Calculated properties

AgCu<sub>3</sub>Ga<sub>6</sub>O<sub>9</sub> (#11), wavelength: 633, thickness: 10 / r2SCAN, for the best-conducting or the mean polarisation / energy of the lowest plasmon for the best-conducting or the mean polarisation 2.10 eV